tetragonal Ba2AgAu4Ga3 (space group P-4m2, tetragonal) was studied in r2SCAN meta-GGA, where its principal EFG component Vzz at the Ba site equals -2.28 ×10²¹ V/m², its EFG asymmetry parameter η at the Ba site equals 0.36, its magnitude of CQ(Ba) equals 13.0 MHz, its highest ν_NQR(Ba) equals 6.63 MHz, its principal EFG component Vzz at the Ag site equals 5.62 ×10²¹ V/m² and its EFG asymmetry parameter η at the Ag site equals 0.00.